Compound  Space group  Case  Method  Calculated bandgap [eV]  measured
ZnTe  P6_3mc  under biaxial strain of +1% in the (0001) plane  HSE06@PBE  2.1  unstrained ZnTe (sphalerite, F-43m): band gap 2.25 eV (at Γ)
SrLaZnTaO6  F-43m  -  HSE06@PBE  5.4  -
ordered Ga0.5Al0.5As  Pm  -  mBJ  1.9  -
GaB2N2P  P3m1  at 15 GPa  HSE06@PBE  1.1  -